First-principles data

compound & symmetry & case & method & remark & result \\
\hline
wurtzite GaN with Ca on 25% of the cation sites and Ta on 12.5% of the cation sites & - & stress-free, one quasi-random Ga30Ca12Ta6N48 cell, single domain & GGA-PBEsol & the same calculation in r2SCAN+rVV10 missed its lab check; functionals disagree widely & piezoelectric charge coefficient (d33) 7.4 pm/V; film piezoelectric modulus d33,f under substrate clamping, along c 2.76 pm/V \\
polar orthorhombic (Pca21) HfO2 with Y on 6.25% of the cation sites and compensating vacancies on 1.56% of the O sites & - & one Hf30Y2O63 quasi-random supercell as a single-domain (001) film, equibiaxial strain of +2%, Voigt axes set with 1 on the long axis and 3 on the polarization vector counted from the fluorite structure & GGA-PBEsol & not checked against measurements & out-of-plane d33,f of a substrate-clamped film -5.58 pm/V \\
bond scission of adsorbed CH3C(C)CC(CH)CH2 that gives CH2C(C)CC(CH)CH2* and H* on ruthenium (10-15) & - & - & rev-vdW-DF2 & - & d(C–H) at the transition state for the bond being cleaved 1.53 angstrom; rigid-slab imaginary frequency at the first-order saddle point, given as a positive number 831 cm⁻¹; net charge on the adsorbate at the saddle point (Bader partitioning) -1.29 e; E_ZPE(TS) − E_ZPE(IS) -0.11 eV \\
gas-phase reaction Al(N(CH3)2)2I → Al(N(CH3)2)2 + I & - & - & ωB97M-V//PBE0-D3(BJ) & not checked against measurements & molar enthalpy of reaction at 298 K 361.6 kJ/mol \\
amorphous InGaZnO4 & - & Ga atom (bonded to 4 O at 1.83 to 1.93 Å), defect-free, quenched sample 7 & r²SCAN & such values missed their lab check; a learned potential made the glass; the sign means little, as η is near 1 & NQCC C_Q for Ga-71 21.5 MHz; η (EFG) 0.94 \\
gas-phase reaction Ir(C5Me5)(cod) + NH3 → Ir(NH2)(cod) + C5Me5H & - & cod: 1,5-cyclooctadiene & PBE0-D3(BJ) & not checked against measurements; a species has a lower, rearranged form & reaction enthalpy change, ΔH_rxn (298 K) 238.7 kJ/mol; reaction entropy at a temperature of 298 K and a pressure of 1 bar 56 J/(mol K) \\
gaseous AuBr2 & - & name: gold dibromide & ωB97X-D3(BJ) & - & harmonic vibrational frequency of mode 1 of 4 (ascending order) 35 cm⁻¹; harmonic vibrational frequency of mode 2 of 4 (ascending order) 60 cm⁻¹; harmonic vibrational frequency of mode 3 of 4 (ascending order) 244 cm⁻¹; harmonic vibrational frequency of mode 4 of 4 (ascending order) 308 cm⁻¹ \\
clean W(110) surface & - & trichloro(cyclopentadienyl)hafnium adsorbed on a full inhibitor layer of butanethiol (bound by BuSH → C4H9* + S* + ½ H2; 2.7 per nm²), in-plane cell area 1.48 nm², pressure of the gas 10 Pa & transition-state theory on rev-vdW-DF2//r2SCAN+rVV10 & not checked against measurements; with estimated vibrations & log10(equilibrium coverage) of the molecularly adsorbed species at 250 °C, as a fraction of sites and with reactions neglected -8.3 \\
gaseous IrOF2⁺ & - & singlet, cation of: difluorooxoiridium & B2GP-PLYP-D3(BJ)//ωB97X-D3(BJ) & - & E(triplet) − E(singlet) 0.58 eV \\
beta-silicon nitride & P63/m & vacancy on the N sublattice, at the N site with 3 Si neighbors (average distance 1.74 Å), spin moment 1 μB in the 0 charge state and 0 μB in the -1 charge state, with the 0 charge state in a metastable structure & HSE & - & mass-weighted lattice relaxation ΔQ between the 0 and -1 charge states 1.61 amu^½ Å; ΔR_max between charge states 0 and -1 0.22 angstrom \\
one Mo atom on free-standing pristine graphene & - & at the transition state for passing through & r2SCAN+rVV10 & the spin state depends on the k-mesh & Mo magnetic moment (Hirshfeld) 1.70 Bohr magnetons; N↑ − N↓ 2 Bohr magnetons \\
amorphous In-Ga oxide (In:Ga = 3:1) & - & O atom (bonded to 3 In and 1 Ga; to 3 In without the defect; 2.96 Å from the defect) at an O vacancy holding one H (charge +1; as H on metal; the missing O was bonded to 3 In and 1 Ga; nearest metals In at 2.0 Å, In at 2.2 Å, In at 2.3 Å, Ga at 2.9 Å and In at 3.7 Å) & HSE06 on r2SCAN geometries & such values missed their lab check; a learned potential made the glass & NQCC C_Q for ¹⁷O -1.15 MHz \\
bimolecular gas-phase insertion step SiH2 + WCl5 → W(SiH2Cl)Cl4 & - & - & ωB97X-D3(BJ) & the bond is only partly broken in the product & W–Cl distance in the product (broken bond) 2.71 angstrom; Mayer bond index for the cleaved W-Cl bond in the product 0.32; r(W–Si) for the bond formed in the product 2.49 angstrom; BO_Mayer(W–Si) of the new bond in the product 0.87; r(Si–Cl) for the bond formed in the product 2.10 angstrom; BO_Mayer(Si–Cl) of the new bond in the product 0.97 \\
initially bare Si(100), with buckled dimers (p(2×2)), then modified (added HBr: 5.1 per nm²) & - & recoil ejection of Br from the surface, kick along the outward normal to the Br atom, which has 1 Br-Si bond to the surface and is outermost, 1.18 nm² cell at 0 K, one trajectory after a recoil of 5.062 eV & r2SCAN molecular dynamics & - & m(Br) within the atomic spheres at t = 16.19 fs 0.00 Bohr magnetons; m(Br) within the atomic spheres at t = 33.79 fs 0.00 Bohr magnetons; m(Br) within the atomic spheres at t = 53.59 fs 0.00 Bohr magnetons; m(Br) within the atomic spheres at t = 79.99 fs 0.00 Bohr magnetons; m(Br) within the atomic spheres at t = 112.99 fs 0.41 Bohr magnetons \\
hafnon (hafnium silicate) & - & Ge on the Si site & HSE & this charge state isn't settled & distance between Ge and its nearest neighbor O in the 0 charge state 1.72 angstrom; Ge off-site displacement, q = 0 0.00 angstrom; distance between Ge and its nearest neighbor O in the -2 charge state 1.92 angstrom; Ge off-site displacement, q = -2 0.49 angstrom \\
the reaction Al(CH3)* → Al* + CH3* on Mo(321) & - & - & harmonic transition-state theory on optB88-vdW//rev-vdW-DF2 & the same calculation in rev-vdW-DF2 missed its lab check on barriers & log10 k_fwd (s⁻¹) at 200 °C 11.1; log10 k_fwd (s⁻¹) at 300 °C 11.4; log10 k_fwd (s⁻¹) at 400 °C 11.6; common logarithm of the rate constant of the back reaction in s⁻¹ per site, at 300 °C and unit coverages 7.2 \\
rock-salt ZrN & Fm-3m & - & TASK & not checked against measurements & total Fermi surface area, summed over both spins 45.7 Å⁻²; average Fermi velocity 11.4 ×10⁵ m/s; electronic density of states at the Fermi energy, N(E_F) 0.308 states/(eV atom) \\
amorphous indium zinc oxide (In:Zn = 1:5 in atomic ratio) with interstitial hydrogen & - & mean over 6 sites with 3 Zn around the site, Fermi level at the conduction band minimum, against ½H2 & HSE & a learned potential made the glass; not checked against measurements & formation energy E_f of the -1 charge state (-1 state restricted to the hydride) 1.03 eV \\
bare, unpassivated (001) surface of the C54 polymorph of TiSi2 & - & C atom (in C4F5; bonded to 2 C, and to Ti of the surface) of reacted octafluorocyclobutane (split into F (on Ti), C4F5 (on Ti) and 2 × F (on Si and Ti)), 0.64 nm⁻² coverage & RPBE ΔSCF on r2SCAN+rVV10 geometries & its lab check passed, but had no case like this; the thin slab distorts; the surface is metastable, as it has a lower form; other products may be lower & C 1s binding energy (referenced to the Fermi level, calibrated to one measured line) 283.34 eV \\
SiH2Cl2 adsorbed on hydroxylated monoclinic ZrO2(-111) with 4.5 × 10¹⁴ bridging OH per cm² & - & adsorbed without dissociation, 0.75/nm² & r2SCAN+rVV10 & at best metastable, as a reacted form is lower in r2SCAN+rVV10; a bond of the surface opens & net Bader charge of the adsorbate 0.10 e; vacuum energy level shift on adsorption 1.04 eV \\
amorphous Al2O3 with 7.2 OH groups/nm² & - & surface Al atom (bonded to 5 O, and to N of the adsorbate; 1.8 Å below the adsorbate-free surface's top heavy atom) beside intact adsorbed HNEt2, 0.90 nm⁻² coverage & r2SCAN ΔSCF on r2SCAN+rVV10 geometries & one small patch, and a learned potential made the glass; the surface is metastable, as it has a lower form & Al 2p3/2 core-level shift with respect to the substrate line 0.59 eV; Al 2p3/2 core-level shift excluding final-state screening, relative to the same line of the substrate 0.55 eV; Al 2p3/2 core-level shift from the substrate line (final-state part only) 0.04 eV \\
unsupported 5-cation-layer HfO2 (111) slab cleaved from the cubic Fm-3m phase & - & 4 H2O adsorbed on each surface per 44 Å² cell & r2SCAN+rVV10 & not checked against measurements; the film left that phase as it relaxed, and what it became depends on the search; some molecules are loosely bound and turn easily; sensitive to the arrangement of H & effective coordination number in cation layer 1, counted from the surface with the higher vacuum level 6.2; effective coordination number in cation layer 2, counted from the surface with the higher vacuum level 6.2; effective coordination number in cation layer 3, counted from the surface with the higher vacuum level 6.2; effective coordination number in cation layer 4, counted from the surface with the higher vacuum level 6.2; effective coordination number in cation layer 5, counted from the surface with the higher vacuum level 6.3 \\
CH3NC(CH3)NCH2 adsorbed on Ir(111) & - & - & detailed balance with unit sticking on RPBE//rev-vdW-DF2 & the same calculation in rev-vdW-DF2 missed its lab check on binding energies & common logarithm of the desorption rate coefficient k_des in s⁻¹ at 200 °C 3.2; common logarithm of the desorption rate coefficient k_des in s⁻¹ at 300 °C 6.0; common logarithm of the desorption rate coefficient k_des in s⁻¹ at 400 °C 8.0 \\
amorphous Si40C44H60 (SiC:H, [H] = 42 at.%) & - & reaction Si-C + HF → Si-F + H-C of one molecule with one Si-C bond, average of 3 typical bonds & rev-vdW-DF2 on r2SCAN+rVV10 geometries & the same calculation in r2SCAN+rVV10 missed its lab check on reaction energies; the glass is a bond-switching model & net reaction energy E_rxn (reference: molecule in vacuum and empty glass matrix, negative values favorable) -0.11 eV \\
amorphous 3:1:2 indium-gallium-zinc oxide & - & O atom (bonded to 1 In, 1 Ga and 1 Zn at 1.81 to 2.14 Å), defect-free quenched configuration #3 & LAK on r2SCAN geometries & such values missed their lab check; a learned potential made the glass & NQCC C_Q for ¹⁷O 4.52 MHz \\
low-density amorphous SiO2 & - & reaction Si-O + HF → Si-F + H-O of one molecule with one Si-O bond, for one 1.63 Å Si–O bond selected for low product energy, attacked Si coordinated by 4 O, leaving O by 2 Si, Si–O–Si angle 160° & transition-state theory on r2SCAN+rVV10 & not checked against measurements; the glass is a bond-switching model; no tunnelling or back reaction & log10 prefactor (s⁻¹, incl. ZPE term, 25 °C) 13.3; base-10 logarithm of the unimolecular rate constant in s⁻¹ for reaction of the pre-reactive complex at 400 °C 5.0; reaction rate per bond at 400 °C in equilibrium with a gas reservoir at 1 bar (log10 of the value in s⁻¹) 1.4; log10 prefactor (s⁻¹, incl. ZPE term, 400 °C) 12.5; base-10 logarithm of the unimolecular rate constant in s⁻¹ for reaction of the pre-reactive complex at 900 °C 7.9; reaction rate per bond at 900 °C in equilibrium with a gas reservoir at 1 bar (log10 of the value in s⁻¹) 3.2 \\
isolated neutral Kr–Tc atom pair & - & lowest electronic state found, relative to the separated-atom limit & scalar-relativistic CCSD(T) & not checked against measurements & V(r = 3 Å) 0.282 eV \\
the gas-phase reaction Ti(CH3CH(CH3)O)4 → Ti(CH3CH(CH3)O)3(CH3CHO) + CH3 & - & - & a collision-limit estimate on PBE0-D3(BJ) with Lindemann falloff & not checked against measurements & decadic logarithm of the maximum rate coefficient in s⁻¹ at 300 °C in 100 Pa of N2 -10.2 \\
gas-phase ion-pair formation e⁻ + Si(vinyl)F → SiF⁺ + C2H3⁻ + e⁻ & - & - & ωB97M-V//ωB97X-D3(BJ) & not checked against measurements & thermodynamic threshold energy at 0 K 10.18 eV \\
the gas-phase silylation Co(CH2CHCH2)(CO)3 + SiH4 → Co(SiH3)(CO)3 + CH3CHCH2 & - & - & r2SCAN-D4//ωB97X-D3(BJ) & not checked against measurements; part of the path wasn't followed, so the barrier may be higher & enthalpy of the singlet transition state relative to the separated reactants at 298 K 89.2 kJ/mol \\
amorphous indium gallium oxide (In:Ga = 1:2 in atomic ratio) with interstitial oxygen & - & where the defect of charge 0 is a peroxide species, first O coordinated to Ga at 1.93 Å and In at 2.58 Å, second to In at 2.09 and 2.22 Å & r²SCAN & a learned potential made the glass; not checked against measurements, and a related check on crystals missed; one site in one model & charge-state transition level (0/2−) referenced to the VBM 0.84 eV \\
Ge monovacancy in free-standing puckered GeS monolayer & - & - & dielectric-dependent range-separated hybrid r2SCAN & - & stable charge state at midgap Fermi level 0.00 e; highest accessible stable charge state q 1 e; minimum stable defect charge q_min -2 e \\